DFT results

Calculations on Li2AgCu2Cl5 (C2/m, monoclinic) with MACE-MPA-0 (machine-learned potential) (remark: doubtful: the cell and its end members may not have kept one structure) yield an energy relative to the composition-weighted average of Ag3Cu2Cl5 and Li3Cu2Cl5 in their C2/m forms of -2.728 meV atom⁻¹.